Computed values

At the DFT (PBEsol) level, BaAu6Ge in R-3m (remark: without LO-TO splitting) shows a highest-frequency Γ mode without LO–TO splitting of 228 cm-1.

At the PET-MAD-S 1.6 (machine-learned potential) level, Al<sub>3</sub>Au<sub>2</sub>RhHf<sub>3</sub> in P-62m, no. 189 (remark: without LO-TO splitting) shows a highest-frequency Γ mode without LO–TO splitting of 365 cm-1.

According to DFT (PBEsol), Nb<sub>2</sub>HfGe in Cmcm, no. 63 (remark: without LO-TO splitting) has a highest-frequency Γ mode without LO–TO splitting of 271 cm-1.

At the DFT (PBEsol) level, BaBi2O6 in Fddd (remark: without LO-TO splitting) shows a highest-frequency Γ mode without LO–TO splitting of 572 cm-1.

According to PET-MAD-S 1.6 (machine-learned potential), CaRuGa2 in R-3m (remark: without LO-TO splitting) has a highest-frequency Γ mode without LO–TO splitting of 222 cm-1.

At the DFT (PBEsol) level, SrMoNiP2 in I-4m2 (remark: without LO-TO splitting) shows a highest-frequency Γ mode without LO–TO splitting of 420 cm-1.

According to MACE-MPA-0 (machine-learned potential), Nb<sub>3</sub>TiC<sub>2</sub>P<sub>2</sub> in P3m1, no. 156 (remark: without LO-TO splitting) has a highest-frequency Γ mode without LO–TO splitting of 537 cm-1.

At the MACE-MPA-0 (machine-learned potential) level, MgY2HfO6 in P21/c (remark: without LO-TO splitting) shows a highest-frequency Γ mode without LO–TO splitting of 664 cm-1.

At the WC level, AuAg4Al in Cmmm (remark: without LO-TO splitting) shows a highest-frequency Γ mode without LO–TO splitting of 210 cm-1.

According to DFT (PBEsol), Cu<sub>3</sub>La<sub>2</sub>Ca in P4/mmm, no. 123 (remark: without LO-TO splitting) has a highest-frequency Γ mode without LO–TO splitting of 175 cm-1.

According to DFT (PBEsol), In<sub>3</sub>Ti<sub>3</sub>Sc in P6<sub>3</sub>/m, no. 176 (remark: without LO-TO splitting) has a highest-frequency Γ mode without LO–TO splitting of 249 cm-1.

At the PET-MAD-S 1.6 (machine-learned potential) level, Zn<sub>2</sub>Ag<sub>2</sub>Ca in I4/mmm, no. 139 (remark: without LO-TO splitting) shows a highest-frequency Γ mode without LO–TO splitting of 213 cm-1.

According to MACE-MPA-0 (machine-learned potential), Sn<sub>2</sub>Ti<sub>2</sub>Sc<sub>2</sub>O in I4/mmm, no. 139 (remark: without LO-TO splitting) has a highest-frequency Γ mode without LO–TO splitting of 383 cm-1.

According to PET-MAD-S 1.6 (machine-learned potential), MoTa<sub>3</sub>As<sub>3</sub>P in Cm, no. 8 (remark: without LO-TO splitting) has a highest-frequency Γ mode without LO–TO splitting of 365 cm-1.

According to rVV10, Hf3ZrS2Se6 in Pm (remark: without LO-TO splitting) has a highest-frequency Γ mode without LO–TO splitting of 289 cm-1.

According to PET-OMat-S (machine-learned potential), SrCa2Mg2Ga2 in R-3m (remark: without LO-TO splitting) has a highest-frequency Γ mode without LO–TO splitting of 236 cm-1.

At the r2SCAN meta-GGA level, GdBaO<sub>3</sub> in R-3c, no. 167 (remark: without LO-TO splitting) shows a highest-frequency Γ mode without LO–TO splitting of 574 cm-1.

At the PET-OMAD-S (machine-learned potential) level, Al<sub>2</sub>Au<sub>4</sub>Sr<sub>3</sub> in C2/m, no. 12 (remark: without LO-TO splitting) shows a highest-frequency Γ mode without LO–TO splitting of 268 cm-1.

At the DFT (PBEsol) level, Bi<sub>2</sub>IrSc<sub>4</sub> in I4/mcm, no. 140 (remark: without LO-TO splitting) shows a highest-frequency Γ mode without LO–TO splitting of 271 cm-1.

According to PET-OMat-S (machine-learned potential), Sn<sub>5</sub>GaMg<sub>4</sub> in P4/mmm, no. 123 (remark: without LO-TO splitting) has a highest-frequency Γ mode without LO–TO splitting of 187 cm-1.

At the SevenNet-0 (machine-learned potential) level, Co<sub>3</sub>Ti<sub>2</sub>Ge in P6<sub>3</sub>/mmc, no. 194 (remark: without LO-TO splitting) shows a highest-frequency Γ mode without LO–TO splitting of 358 cm-1.

According to DFT (PBEsol), KBaSb in F-43m (remark: without LO-TO splitting) has a highest-frequency Γ mode without LO–TO splitting of 117 cm-1.

According to MACE-MPA-0 (machine-learned potential), Mn<sub>3</sub>Si<sub>4</sub> in I4/mmm, no. 139 (remark: without LO-TO splitting) has a highest-frequency Γ mode without LO–TO splitting of 334 cm-1.

At the DFT (PBEsol) level, Fr2PdH6 in Fm-3m (remark: without LO-TO splitting) shows a highest-frequency Γ mode without LO–TO splitting of 1943 cm-1.

According to PET-OMAD-S (machine-learned potential), TaHf<sub>2</sub>Ge<sub>6</sub> in C222, no. 21 (remark: without LO-TO splitting) has a highest-frequency Γ mode without LO–TO splitting of 233 cm-1.

At the SevenNet-0 (machine-learned potential) level, Rh<sub>6</sub>Nb<sub>7</sub> in R-3m, no. 166 (remark: without LO-TO splitting) shows a highest-frequency Γ mode without LO–TO splitting of 283 cm-1.

According to DFT (PBEsol), AuPtHf<sub>2</sub> in P2<sub>1</sub>/m, no. 11 (remark: without LO-TO splitting) has a highest-frequency Γ mode without LO–TO splitting of 160 cm-1.

At the DFT (PBEsol) level, Al<sub>3</sub>NiPtRu in P4mm, no. 99 (remark: without LO-TO splitting) shows a highest-frequency Γ mode without LO–TO splitting of 408 cm-1.

At the DFT (PBEsol) level, AlCo<sub>2</sub>Ta<sub>2</sub>Sb in I-42d, no. 122 (remark: without LO-TO splitting) shows a highest-frequency Γ mode without LO–TO splitting of 353 cm-1.

At the EAM (force field) level, Al<sub>2</sub>CuPtTi<sub>2</sub> in P-6m2, no. 187 (remark: without LO-TO splitting) shows a highest-frequency Γ mode without LO–TO splitting of 318 cm-1.

At the SevenNet-0 (machine-learned potential) level, Zr5VRu4 in P4/mmm (remark: not the ground state; without LO-TO splitting) shows a highest-frequency Γ mode without LO–TO splitting of 210 cm-1.

According to DFT (PBEsol), ZnHg<sub>2</sub>STe<sub>2</sub> in I-4m2, no. 119 (remark: without LO-TO splitting) has a highest-frequency Γ mode without LO–TO splitting of 225 cm-1.